DFT results

Q: What does r2SCAN give for a Ti atom (bonded to 5 N at 2.00 to 2.13 Å and 1 F at 2.17 Å; bonded to the added F; 4.1 Å into the electrode from the electrode's other outer plane) at interstitial F (2.3 Å into the electrode from the electrode's outer plane) in a stack of a-HfO₂ between two TiN(001) contacts (5.2 extra O/nm²) (remark: one small model of the interface; the stack has a lower, rebuilt form; includes a wider rearrangement of the stack; atoms move off their sites; a lower structure may be missing)?
A: The topological (Bader) charge of Ti in the ground state is 1.80 e.

Task: estimate the r2SCAN result for vacancy-mediated migration of Ti in zirconium silicide (ZrSi₂) in Cmcm, #63 (substitutional on the Zr site, bound to V_Zr, lattice parameters c < a < b).
Answer: Bader charge on Ti at the saddle point 1.04 e, transition-state titanium magnetic moment 0 Bohr magnetons, saddle-point relaxation volume 13.1 Å^3, shortest Ti-Si interatomic distance at the saddle point 2.30 angstrom and shortest Ti-Zr interatomic distance at the saddle point 2.97 angstrom

Task: estimate the r²SCAN on r²SCAN+rVV10 geometries result for a surface Ti atom (bonded to 9 Ti, and to C and O of the adsorbate; level with the adsorbate-free surface's top heavy atom; one of 3 alike) beside the adsorbed product of the step CoCp(CO)2 → Co(C5H5)(CO)* + CO* on clean Ti(0001) (adsorption density 0.84 nm⁻²) (remark: the product may have lower forms).
Answer: Q_Bader of Ti (ground state) 0.21 e, Bader charge on core-ionised Ti, counting the hole's positive charge -0.34 e and range (max − min) of Ti 2p3/2 shifts over like atoms in the initial-state approximation 0.14 eV

Task: estimate the r2SCAN result for interstitially incorporated Ti in amorphous Ga₂O₃ (net charge +4, mean of the cells) (remark: a learned potential made the glass).
Answer: QTAIM charge of Ti at the transition state of migration 2.24 e, transition-state total magnetic moment for migration 0.0 Bohr magnetons, Ti nearest-neighbor distance at the top of the migration barrier 1.77 angstrom and strain energy of the glass at the transition state of migration 10.91 eV

Task: estimate the r2SCAN result for interstitially incorporated Ti in amorphous Si₄O₅N₂ (net charge 0, mean of the cells) (remark: a learned potential made the glass).
Answer: QTAIM charge of Ti at the transition state of migration 1.52 e, transition-state total magnetic moment for migration 1 Bohr magnetons, Ti nearest-neighbor distance at the top of the migration barrier 2.00 angstrom and strain energy of the glass at the transition state of migration 6.57 eV

Q: What does r2SCAN give for a Ti-for-Nb substitution in niobium nitride (Nb₄N₃) in I4/mmm, #139 (energetically preferred site among the inequivalent ones)?
A: The net Bader charge of titanium is 1.65 e, the magnetic moment on the Ti atom is 0 Bohr magnetons, the defect relaxation volume is -1.9 Å^3 and the minimum Ti-N distance is 2.11 angstrom.

Task: estimate the r²SCAN on r²SCAN+rVV10 geometries result for a surface Ti atom (bonded to 5 N, and to Cl of the adsorbate; level with the adsorbate-free surface's top heavy atom; one of 4 alike) beside the adsorbed product of the step TaCl5 → TaCl4* + Cl* on bare TiN(100) (coverage 0.86 per nm²) (remark: the product may have lower forms).
Answer: Q_Bader of Ti (ground state) 1.79 e, Bader charge on core-ionised Ti, counting the hole's positive charge 1.42 e and range (max − min) of Ti 2p3/2 shifts over like atoms in the initial-state approximation 0.08 eV

Task: estimate the r²SCAN on r²SCAN+rVV10 geometries result for a surface Ti atom (bonded to 5 O, and to F of the adsorbate; 2.2 Å below the adsorbate-free surface's top heavy atom) beside reacted F2 (split into 2 × F (on Ti)) on chlorinated rutile TiO2(110), with 2.6 terminal Cl and 2.6 bridging Cl per nm² (adsorption density 0.87 nm⁻²) (remark: other products may be lower).
Answer: Q_Bader of Ti (ground state) 2.37 e

Q: What does r2SCAN give for interstitially incorporated Ti in amorphous LaAlO₃ (net charge +4, mean of the cells) (remark: a learned potential made the glass)?
A: The QTAIM charge of Ti at the transition state of migration is 2.22 e, the transition-state total magnetic moment for migration is 0.0 Bohr magnetons, the Ti nearest-neighbor distance at the top of the migration barrier is 1.77 angstrom and the strain energy of the glass at the transition state of migration is 12.59 eV.

Q: What does r²SCAN on r²SCAN+rVV10 geometries give for a surface Ti atom (bonded to 8 Si, and to I of the adsorbate; level with the adsorbate-free surface's top heavy atom; one of 4 alike) beside reacted SiI4 (split into Si (on Si and Ti) and 4 × I (on Ti)) on bare C54-TiSi2(001) (coverage 0.64 per nm²) (remark: the thin slab distorts; the surface is metastable, as it has a lower form; other products may be lower)?
A: The Q_Bader of Ti (ground state) is 1.31 e, the Bader charge on core-ionised Ti, counting the hole's positive charge is 0.91 e and the range (max − min) of Ti 2p3/2 shifts over like atoms in the initial-state approximation is 0.11 eV.